With r²SCAN+rVV10, we obtain for Ta(110) deposited on AgGaSe2(101) (remark: this method failed a lab check: work of separation) an interface separation energy of 2.51 J/m^2.
With r²SCAN+rVV10, we obtain for Si2CN4(100) deposited on trigonal GeO2(10-11) an interface separation energy of 2.33 J/m^2, a minimum distance across the interface d_min of 1.60 angstrom and an interface dipole of 0.286 eV.
Calculations on MgS(100) on top of hexagonal MoTe2(0001) with r²SCAN+rVV10 with HSE06 band edges yield a VBO (MgS relative to MoTe2) of -0.811 eV and a CBO (MgS relative to MoTe2) of 1.81 eV.
Calculations on a Cu(111)/Ca2SiO4(100) Schottky contact, fit 2 with r²SCAN+rVV10 with HSE06 band edges (remark: this method failed a lab check: a barrier's change between two metals on one substrate) yield an n-type barrier height of 2.67 eV and a p-type barrier height of 3.26 eV.
Calculations on a Mo3Si(110)/Na2Se(110) Schottky contact with r²SCAN+rVV10 with HSE06 band edges (remark: this method failed a lab check: a barrier's change between two metals on one substrate) yield an n-type barrier height of 0.218 eV and a p-type barrier height of 2.73 eV.
Calculations on Ca on CdTe(110) with r²SCAN with HSE06 band edges (remark: this method failed a lab check: a barrier's change between two contacts on one III–V crystal; this method failed a lab check: a barrier's change between two nitrides or other such compounds on Si or Ge) yield an n-type barrier height of 0.176 eV and a p-type barrier height of 1.07 eV.
Calculations on NbC(100) deposited on Al(100) with r²SCAN+rVV10 yield an interface separation energy of 1.63 J/m^2, a minimum distance across the interface d_min of 2.23 angstrom and a contact potential Vc of -0.644 eV.
With r2SCAN, we obtain for indium disilicate (C2/m) a minimum matching area on Si(001) within 2% lattice mismatch of 148 Å² and a strain ε at the optimal simple lattice match with Si(001) of 15.8 %.